{"compound": "As2Ba2MnO2Zn2", "space_group": "I4/mmm", "system": "+1% biaxial strain in the (001) plane", "method": "r2SCAN", "magnetization M [μ_B/atom]": 0.54}
{"compound": "ScTaTi2P2", "space_group": "I4mm", "method": "r2SCAN+rVV10", "mean density of states in a window of roughly ±0.2 eV centred on E_F [states/eV per atom]": 0.413}
{"compound": "Ca2MgPd2", "space_group": "Immm", "system": "+2.4% biaxial strain in the (001) plane", "method": "PET-OMAD-S (machine-learned potential)", "lowest zone-centre optic mode frequency (negative when imaginary) [cm^-1]": 92.82}
{"compound": "AgRu", "space_group": "P3m1", "method": "r2SCAN", "ΔH_f [eV per atom]": 0.34}
{"compound": "Mg3N3W", "space_group": "Cmcm", "method": "r2SCAN+rVV10", "mean density of states in a window of roughly ±0.4 eV centred on E_F [states/eV per atom]": 0.073}
{"compound": "AlV2", "space_group": "Cmcm", "system": "at 9 GPa", "method": "r2SCAN", "remark": "without LO-TO splitting", "highest-frequency Γ mode without LO–TO splitting [cm^-1]": 423}
{"compound": "Hf3SSe4Te", "space_group": "P3m1", "system": "-1% uniaxial strain along [11-20]", "method": "rVV10", "average volume per atom [A^3/atom]": 26.0}
{"compound": "ordered Mg0.8Zn0.2S0.8Se0.2", "space_group": "R3m", "method": "MACE-MPA-0 (machine-learned potential)", "bulk modulus B [GPa]": 56}
{"compound": "Cu3LiSe4Ti", "space_group": "P-43m", "method": "PET-MAD-S 1.6 (machine-learned potential)", "lowest zone-centre optic mode frequency (negative when imaginary) [cm^-1]": 69.27}
{"compound": "Ti6Ga2C", "space_group": "P-62m", "method": "HSE06", "ΔH_f [eV per atom]": -0.50}
{"compound": "niobium oxide diiodide (NbOI2)", "space_group": "C2/m", "method": "r2SCAN+D3(BJ)", "remark": "doubtful", "direction-averaged hole mass m_h (harmonic mean) [mₑ]": 1.713}
{"compound": "nickel diarsenide (NiAs2)", "space_group": "C2/c", "method": "r2SCAN", "remark": "without LO-TO splitting", "highest-frequency Γ mode without LO–TO splitting [cm^-1]": 318}
{"compound": "N4Sc2W", "space_group": "Fddd", "method": "r2SCAN", "remark": "doubtful", "ε_s": 47.7}
{"compound": "Pd3Pt2", "space_group": "I4/mmm", "system": "+0.5% biaxial strain in the (110) plane", "method": "SevenNet-l3i5 (machine-learned potential)", "average volume per atom [A^3/atom]": 15.5}
{"compound": "N2Na2Si", "space_group": "C2/m", "method": "r2SCAN", "remark": "doubtful", "ε_s": 7.9}
{"compound": "calcium pyroantimonate (Ca2Sb2O7)", "space_group": "P-1", "method": "PET-OMat-S (machine-learned potential)", "remark": "without LO-TO splitting", "highest-frequency Γ mode without LO–TO splitting [cm^-1]": 761}
{"compound": "ordered Mg2Ta0.5Nb0.5N3", "space_group": "Cm", "system": "+2.4% biaxial strain in the (100) plane, other dimensions held", "method": "r2SCAN", "mean NN distance [Å]": 1.995, "shortest Mg–X distance (X in the first shell) [Å]": 2.109, "distance from Mg to its farthest first-shell neighbor [Å]": 2.196}
{"compound": "ordered PtSi0.75Ge0.25", "space_group": "Pm", "system": "-3% uniaxial strain along [001], other dimensions held", "method": "PBEsol", "mean density of states in a window of roughly ±0.2 eV centred on E_F [states/eV per atom]": 0.226, "ΔE vs. the undeformed cell [meV per atom]": 12.92, "uniaxial stress σ (positive in tension) [GPa]": -9.371}
{"compound": "GeO4V", "space_group": "I-4", "system": "-3% uniaxial strain along [001], other dimensions held", "method": "PBEsol", "lowest zone-centre optic mode frequency (negative when imaginary) [cm^-1]": 123.1}
{"compound": "SrInAlGe2", "space_group": "P3m1", "method": "PBEsol", "mean density of states in a window of roughly ±0.2 eV centred on E_F [states/eV per atom]": 0.128, "G_H [GPa]": 30.22, "VRH Young's modulus [GPa]": 76.10, "elastic stiffness constant C11 [GPa]": 106.2, "elastic stiffness constant C12 [GPa]": 38.32, "elastic stiffness constant C13 [GPa]": 26.84}
{"compound": "Cd3Mg4O7", "space_group": "I4/mmm", "system": "on the lattice of Mg4Zn3O7", "method": "r2SCAN", "calculated E_g [eV]": 0.92}
{"compound": "CuSbTe", "space_group": "C2/c", "method": "PBEsol", "lowest zone-centre optic mode frequency (negative when imaginary) [cm^-1]": 32.85}
{"compound": "HfS6SnZr", "space_group": "R3", "system": "at 0.5 GPa", "method": "r2SCAN+SOC", "calculated E_g [eV]": 0.72}
{"compound": "KLi2F3", "space_group": "I4/mmm", "method": "PBEsol", "remark": "doubtful", "direction-averaged hole mass m_h (harmonic mean) [mₑ]": 2.060}